According to r2SCAN meta-GGA, InCa<sub>6</sub>O<sub>8</sub> (111) [Fm-3m] (a half-occupied layer of Ca termination above O) has a perpendicular relaxation of the outermost calcium atoms away from the slab's central plane of -0.30 Å.
According to r2SCAN meta-GGA, Sn<sub>3</sub>AuSr<sub>3</sub> (20-1) [C2/m] (Sr termination above Sr<sub>2</sub>Sn) has a perpendicular relaxation of the outermost strontium atoms away from the slab's central plane of -0.07 Å.
At the r2SCAN meta-GGA level, SrCaCuP<sub>2</sub>O<sub>8</sub> (010) [P-1] (O (out of SrO) termination above PO (out of CaPO<sub>2</sub>), O, CaO (out of CaPO<sub>2</sub>), O, Sr (out of SrO) and Cu) shows a perpendicular relaxation of the outermost oxygen atoms away from the slab's central plane of -0.18 Å.
According to r2SCAN meta-GGA, GaMnY<sub>3</sub>S<sub>7</sub> (10-10) [P6<sub>3</sub>] (a half-occupied layer of Mn termination above S) has a perpendicular relaxation of the outermost manganese atoms away from the slab's central plane of -0.33 Å.